Simulation summary

Q: What does DFT-r2SCAN give for the (111̄) face of NiTeO₄ (P2₁/c) (remark: with the H2O and NH3 split)?
A: The ΔΔE_ads(H₂O − NH₃) at a metal/metalloid ion site is -0.19 eV.

Task: estimate the the study of adsorption in BEEF-vdW (on RPBE's structures) result for the (130) face of Zr₄AlN₂ (Cmcm).
Answer: BEEF-vdW uncertainty in the adsorption energy of CO 0.25 eV